DFT results

RPBE gives TiCu (P-6m2) a computed band-gap energy of 0.00 eV.
PW91 gives Sc3Al2N5 (R-3m) a computed band-gap energy of 0.36 eV.
GW (G0W0 from PBE) predicts that SnGeO4 (F-43m) has a computed band-gap energy of 4.39 eV.
optB88-vdW predicts that Ga2NP (P-4m2) (-2.4% uniaxial strain along [100]) has a computed band-gap energy of 0.00 eV.
HSE predicts that Sc2TaNbO8 (P2) (P2 order with 75% unlike pairs) has a computed band-gap energy of 5.31 eV.
AM05 gives Ta2NbWO8 (C2/m) (-2.4% biaxial strain in the (001) plane) a computed band-gap energy of 0.00 eV.
PBE0@PBE gives calcium metatantalate (P42/mnm) (+2.4% biaxial strain in the (100) plane) (remark: doubtful: the k-points may have missed a band edge, or a crossing of bands) a computed band-gap energy of 5.00 eV. Experimentally, unstrained CaTa2O6 (phase not stated) has a band gap of 4.0 eV.
HSE predicts that InAlN2 (P3m1) (+1.5% uniaxial strain along [0001]) has a computed band-gap energy of 1.61 eV. Measurements on Al0.5In0.5N (alloy, wurtzite, P63mc) find an optical gap of 2.56 eV (film, sputtered on sapphire, degenerate n-type 10^20-10^21 cm-3, Burstein-Moss shifted).
HSE predicts that WCl6 (Im-3m) has a computed band-gap energy of 2.58 eV.
GGA-PBEsol gives rubidium tetrachloroplatinate (P4/mmm) (+1% uniaxial strain along [110]) a computed band-gap energy of 1.95 eV.
r²SCAN gives Ta2W3Ge2Si8 (Fmm2) a computed band-gap energy of 0.00 eV.
HSEsol gives SnSi4 (Cm) (+1.2% biaxial strain in the (001) plane) a computed band-gap energy of 0.63 eV.